Within DFT-r2SCAN, ilmenite-type zinc metastannate in R-3 is found to have an area-weighted mean surface energy from the Wulff construction of 0.97 J/m^2, a surface area fraction of the dominant form on the equilibrium crystal shape of 33 %, a degree of flatness of the equilibrium particle shape of 2.46, an equilibrium crystal shape (ECS) elongation of 1, a particle sphericity from the Wulff construction of 0.828 and an energy of formation of a 5 nm nanocrystal of -1.620 eV per atom.

Cu3 Mg2 O6 Sb1 in R-3c was studied in DFT-HSE06, where its E<sub>f</sub> equals -1.6 eV per atom.

Within DFT-r2SCAN, Ir3 Y5 in P4/ncc is found to have a D<sub>calc</sub> of 8.97 g/cm3, a decomposition energy ΔE<sub>d</sub> (compound minus competing phases) of -34 meV/atom, a cohesion energy of 6.08 eV per atom and a DOS at the Fermi level of 0.64 per eV per atom.

Sb1 Te1 Th1 in P4/nmm (plane: (0 0 1), along: 1 0 0) was studied in r²SCAN+rVV10, where its ideal shear stress τ<sub>max</sub> equals 7.0 GPa and its shear strain corresponding to the ideal shear strength equals 28 %.

Within DFT-r2SCAN, Mo15 Se19 Sn3 in P2<sub>1</sub>/m is found to have a B<sub>0</sub> of 43 GPa.

Within DFT-r2SCAN, C1 Ga2 Zr6 in P2<sub>1</sub>/c is found to have a shear modulus of elasticity of 53 GPa and an elastic modulus (E) of 137 GPa.

Within DFT-PBEsol, the Ca2 In1(1 0 0) surface in Pnma is found to have a surface formation energy of 0.7 J/m^2.

Within DFT-r2SCAN, Al4 Ca1 Ir1 Si2 in P4/mmm is found to have a volume of 18 A^3/atom.

Cu8 Sn4 Sr3 in P6<sub>3</sub>mc was studied in DFT-r2SCAN, where its magnetization M equals 0.0 μB per atom.

Within a search for surface states (r²SCAN+rVV10), Ag2ZnSnSeS3 in Cm (remark: may differ on a face or cut of like energy; a learned potential puts a cut that couldn't be used 0.11 J/m² lower) is found to have a calculated E<sub>g</sub>(surface, semilocal) of 0.48 eV.

Ir1 Ni3 Sb8 in P2/m was studied in DFT-r2SCAN, where its B<sub>0</sub> equals 102 GPa.

Within DFT-r2SCAN, C2 Cr1 Ti1 in R-3m is found to have an E<sub>f</sub> of -0.4 eV per atom.